Computed values

With DFT (r2SCAN), we obtain for Ni solute atom in the Σ9 (221)/[1-10] symmetric tilt GB of face-centred cubic Cu (replacing Cu at the most open boundary site, coverage of one solute atom per 0.77 nm²) (remark: this method missed its lab check) a segregation energy ΔE_seg from a bulk Cu substitutional site (negative if bound) of 0.09 eV.
With DFT (r2SCAN), we obtain for Sn at the Cu(111)/TaN(0001) coincidence interface with N-terminated WC-type TaN (most compressed Cu site substituted (one solute per 0.66 nm²), 4:3 commensurate cells, misorientation 30°, TaN strains -0.6% and -0.6%) (remark: not checked against measurements; an idealized interface, with no sites tried inside the TaN) a segregation energy ΔE_seg from a bulk Cu substitutional site (negative if bound) of 0.49 eV.
Calculations on Al at the Cu/TiN coincidence phase boundary with (111) planes facing each other and Ti-terminated TiN (most compressed Cu site substituted (one solute per 0.66 nm²), 4:3 commensurate cells, misorientation 30°, TiN strains -2.4% and -2.4%) with DFT (r2SCAN) (remark: not checked against measurements; an idealized interface, with no sites tried inside the TiN) yield a segregation energy ΔE_seg from a bulk Cu substitutional site (negative if bound) of 0.00 eV.